Computed values

Calculations on layered TiLiO2 (bands: r2scan, kelvin: 600) with r2SCAN+DMFT on the frontier bands at 600 K, paramagnetic yield a paramagnet's gap by DMFT on the frontier bands of 0.0 eV and a paramagnet's lasting local moment along one axis by DMFT on the frontier bands of 0.5 μB.